Computed values

* amorphous SiO2 film surface with an areal OH density of 4.1/nm², reaction [C4H12NSi]* + Mo(C6H6)2 → [C4H12NSi]Mo(C6H6)* + C6H6 at a full inhibitor layer of bis(dimethylamino)dimethylsilane (bound by SiMe2(NMe2)2 + H* → SiC4H12N* + C2H7N; 2.1 per nm²), less one molecule per cell,, 10 Pa gas pressure, 1.45 nm² cell: transition-state theory on HSE06-D3(BJ)//r²SCAN+rVV10 (remark: not checked against measurements; a structure isn't fully relaxed; from a constrained structure, not a true saddle; one patch of a glass that a learned potential made; the reference layer relaxed to a lower form; the slab has a lower form; with estimated vibrations) log10 of the site-normalized net reaction rate in s⁻¹ at 150 °C, with competing channels neglected -26.2, log10 of the site-normalized net reaction rate in s⁻¹ at 250 °C, with competing channels neglected -21.3, log10 of the site-normalized net reaction rate in s⁻¹ at 350 °C, with competing channels neglected -17.9